First-principles data

| compound | theory | result |
|---|---|---|
| oxygen adsorbed on +2%-strained Ni(111) with a subsurface Cu layer | the mean of r²SCAN and BEEF-vdW | O adsorption energy at 1/4 ML -2.70 eV; O adsorption energy from 1/4 to 1/2 ML -1.66 eV; O adsorption energy from 1/2 to 1 ML -0.089 eV; upright O vibration at 1/4 ML 497 cm⁻¹; energy of swapping the top two layers under oxygen 0.39 eV/atom |
| rhenium (0001) surface with adsorbed O atoms | r²SCAN (VASP) | O adsorption energy at 1/4 ML -3.76 eV; O adsorption energy from 1/4 to 1/2 ML -3.69 eV; change in work function at 1/4 ML 0.16 eV; upright O vibration at 1/4 ML 563 cm⁻¹ |